formula; system; method; remark; log10 of the net rate per site in s⁻¹, ignoring competing reactions (150 °C); log10 of the net rate per site in s⁻¹, ignoring competing reactions (250 °C); log10 of the net rate per site in s⁻¹, ignoring competing reactions (350 °C)
non-crystalline HfO2 with 6.7 surface OH groups per square nanometer; "reaction O-H* + Hf(NMe2)4 → O-Hf(NMe2)3* + HNMe2 (Hf(NMe2)4 = tetrakis(dimethylamido)hafnium) at a full inhibitor layer of butyltrihydroxysilane (bound by Si(nBu)(OH)3 + OH* → SiC4H11O3* + H2O; 4.2 per nm²), 10 Pa gas pressure, 1.19 nm² cell"; transition-state theory on HSE06-D3(BJ)//r2SCAN+rVV10; "not checked against measurements; from a constrained structure, not a true saddle; one patch of a glass that a learned potential made; other bonds change too; the final products' energy is unknown; the reference layer relaxed to a lower form; with estimated vibrations"; -66.7; -55.0; -47.0